At the DFT-r2SCAN level, an O atom (bonded to 1 In, 1 Ga and 1 Zn; to 2 In, 1 Ga and 1 Zn without the defect; 3.01 Å from the defect) at interstitial H (charge +1; as a hydroxyl; nearest metals Ga at 2.4 Å, Zn at 2.5 Å, In at 2.9 Å, Zn at 2.9 Å and Zn at 3.0 Å) in low-density a-InGaZnO<sub>4</sub> (ρ = 5.24 g/cm³) (remark: not checked against measurements; a learned potential made the glass; includes a lasting rearrangement of the glass; without the cell's charged background, about 0.2 eV higher per unit of positive charge; with the core hole its sign may differ) shows an initial-state oxygen 1s core-electron binding energy minus its mean value in the film without defects of -0.14 eV and a ΔE<sub>B</sub>(O 1s, initial state) with respect to the same site in the defect-free cell of -0.20 eV.